First-principles data

fluorinated monoclinic HfO$_{2}$(001) with 7.6 × 10¹⁴ bridging F atoms/cm², C atom (bonded to H and 2 C; one of 3 alike) of intact adsorbed pyridine, coverage 0.95 per nm² by HSE06 ΔSCF on r2SCAN+rVV10 geometries (remark: its lab check passed, but had no case like this; one of several forms of this termination; the surface is metastable, as it has a lower form) -> C 1s binding energy (referenced to the vacuum level of the adsorbate-free surface, calibrated to one measured line) 291.23 eV
clean Ru(0001), C atom (bonded to 3 H and C, and to Ru of the surface) of intact adsorbed W(NtBu)2(NMe2)2, coverage 0.63 per nm² by r2SCAN ΔSCF on r2SCAN+rVV10 geometries (remark: its lab check passed, but had no case like this; partly dissociated, with a bond stretched by over 18%; at best metastable, as a reacted form is lower) -> C 1s binding energy (referenced to the Fermi level, calibrated to one measured line) 284.35 eV